r2SCAN meta-GGA run on Ta3B4 [Immm], In substituting for Ta (7-fold site), 1 in 15 finished: DOS within ~0.4 eV of EF = 0.236 states/eV per atom
optB88-vdW run on orthorhombic HfIrGe [Pnma, #62] finished: DOS within ~0.4 eV of EF = 0.531 states/eV per atom
r²SCAN+rVV10 run on monoclinic Zr₂Ti₃NbN₆ [Pm, #6], neutral Zr antisite on the Ti site (site 3 of 3), 24-atom simulation cell finished: DOS within ~0.4 eV of EF = 0.373 states/eV per atom
optPBE-vdW run on tetragonal RhPd₆Ni [P4/mmm, #123], Co atom occupying a Rh lattice site, site fraction 1/4 finished: DOS within ~0.4 eV of EF = 1.593 states/eV per atom, spin polarization near the Fermi level = -26.93 %, total spin magnetic moment of the cell = 14.09 μB, maximum atom-resolved spin moment = 2.069 μB
r2SCAN meta-GGA run on tetragonal Ti₄Fe₃Pd [P4/mmm, #123], Al atom occupying a Fe lattice site (site 1 of 3), site fraction 1/12 (remark: doubtful) finished: DOS within ~0.4 eV of EF = 0.697 states/eV per atom, spin polarization near the Fermi level = -1.61 %, total spin magnetic moment of the cell = 4.964 μB, maximum atom-resolved spin moment = 2.131 μB
GGA-PBEsol run on Fe2Co3Ge [P-3m1], neutral Co vacancy (next to 5 Fe and 3 Ge), 36-atom cell (remark: doubtful) finished: DOS within ~0.4 eV of EF = 0.848 states/eV per atom, spin polarization near the Fermi level = -50.62 %
r2SCAN meta-GGA run on trigonal SnGeSi [P-3m1, #164], neutral Ge-site vacancy, 24-atom simulation cell finished: DOS within ~0.4 eV of EF = 0.271 states/eV per atom
DFT-LDA run on tetragonal CaSc₂Pd₂ [P4/mbm, #127], neutral H interstitial, 30-atom simulation cell finished: DOS within ~0.4 eV of EF = 0.826 states/eV per atom
r2SCAN meta-GGA run on tetragonal Ba₂Ag₄BiAs₃ [P-4m2, #115], neutral Ag-site vacancy (site 1 of 3), 30-atom simulation cell finished: DOS within ~0.4 eV of EF = 0.343 states/eV per atom
r²SCAN+SOC run on monoclinic BiSbAs₂ [Pm, #6], Ge atom occupying an As lattice site (next to 2 Bi and 4 Sb), site fraction 1/16 finished: DOS within ~0.4 eV of EF = 0.174 states/eV per atom
WC run on A15 Mo₃Ge, Li atom occupying a Mo lattice site, site fraction 1/24 finished: DOS within ~0.4 eV of EF = 0.512 states/eV per atom
r2SCAN meta-GGA run on tetragonal SrMgPt₂Sn [I-4m2, #119], neutral Pt-site vacancy, 25-atom simulation cell finished: DOS within ~0.4 eV of EF = 0.467 states/eV per atom
TM run on tetragonal Hf₃NbCN₂ [I4mm, #107], Ti atom occupying a Hf lattice site (4-fold site), site fraction 1/15 finished: DOS within ~0.4 eV of EF = 0.427 states/eV per atom
optPBE-vdW run on tetragonal Y₂PdAu₃Ga₄ [P-4m2, #115], neutral Au antisite on the Y site, 30-atom simulation cell finished: DOS within ~0.4 eV of EF = 0.440 states/eV per atom
GGA-PBEsol run on cubic Y₂IrRh [Fm-3m, #225], Ni atom occupying an Ir lattice site, site fraction 1/8 finished: DOS within ~0.4 eV of EF = 0.428 states/eV per atom
GGA-PBEsol run on Fe3Al4 [I4/mmm], Cr substituting for Fe (9-fold site), 1 in 15 (remark: doubtful) finished: DOS within ~0.4 eV of EF = 0.518 states/eV per atom, spin polarization near the Fermi level = 17.35 %, total spin magnetic moment of the cell = 13.16 μB, maximum atom-resolved spin moment = 1.954 μB
rev-vdW-DF2 run on TiNb3C2N2 [I4/mmm] finished: DOS within ~0.4 eV of EF = 0.418 states/eV per atom
GGA-PBEsol run on monoclinic Zr₃Ti₂N₅ [C2/m, #12], Hf atom occupying a Zr lattice site (site 1 of 2), site fraction 1/15 finished: DOS within ~0.4 eV of EF = 0.369 states/eV per atom
WC run on Sr2MnNi3Ge4 [C222], Fe substituting for Ni (5-fold site), 1 in 9 finished: DOS within ~0.4 eV of EF = 0.665 states/eV per atom, spin polarization near the Fermi level = -5.42 %, total spin magnetic moment of the cell = 11.11 μB, maximum atom-resolved spin moment = 3.208 μB
DFT-LDA run on Sr4RuFeO8 [Cmmm], neutral H interstitial, 28-atom cell finished: DOS within ~0.4 eV of EF = 0.362 states/eV per atom, spin polarization near the Fermi level = -25.62 %, total spin magnetic moment of the cell = 13.62 μB, maximum atom-resolved spin moment = 3.634 μB
r²SCAN+D3(BJ)-ATM run on tetragonal CaHfAg₂Sb₄ [P4mm, #99], neutral Sb-site vacancy (next to 2 Ca, 2 Hf and 6 Sb), 32-atom simulation cell finished: DOS within ~0.4 eV of EF = 0.338 states/eV per atom
GGA-PBEsol run on HfZrCN [P3m1], O substituting for N (site 1 of 3), 1 in 9 finished: DOS within ~0.4 eV of EF = 0.240 states/eV per atom
AM05+SOC run on cubic La₄PoTe₃ [Pm-3m, #221] finished: DOS within ~0.4 eV of EF = 0.729 states/eV per atom
GGA-PBEsol run on Heusler TiPd2Al [Fm-3m], Mo substituting for Ti, 1 in 8 finished: DOS within ~0.4 eV of EF = 0.770 states/eV per atom
HISS run on hexagonal HfNb₄C₃ [P6₃/mmc, #194], Zr atom occupying a Hf lattice site, x_Zr = 25% finished: DOS within ~0.4 eV of EF = 0.354 states/eV per atom
HSE06 hybrid DFT run on rhombohedral TaIr₃ [R-3m, #166], Nb atom occupying a Ta lattice site (site 1 of 2), site fraction 1/12 finished: DOS within ~0.4 eV of EF = 0.287 states/eV per atom
r2SCAN meta-GGA run on 4H-metallic silver [P6₃/mmc, #194], substitutional Si atom (site 1 of 2), site fraction 1/36 finished: DOS within ~0.4 eV of EF = 0.262 states/eV per atom
GGA-PBEsol run on Ca2Pt3NiSi4 [P-4m2], neutral Si vacancy (site 2 of 3), 30-atom cell finished: DOS within ~0.4 eV of EF = 0.533 states/eV per atom
r2SCAN meta-GGA run on RhAgF6 [R-3] finished: DOS within ~0.4 eV of EF = 0.495 states/eV per atom, spin polarization near the Fermi level = -83.08 %, maximum atom-resolved spin moment = 0.769 μB
SOGGA run on La2Co3PtAs4 [P-4m2], neutral As vacancy (site 3 of 3), 30-atom cell finished: DOS within ~0.4 eV of EF = 0.701 states/eV per atom, spin polarization near the Fermi level = -15.68 %, total spin magnetic moment of the cell = 3.752 μB, maximum atom-resolved spin moment = 1.331 μB
BLYP run on CsCl-type PtAl finished: DOS within ~0.4 eV of EF = 0.337 states/eV per atom
r2SCAN meta-GGA run on tetragonal Y₃Au₂Al [P4/mmm, #123], neutral Al-site vacancy, 24-atom simulation cell finished: DOS within ~0.4 eV of EF = 0.637 states/eV per atom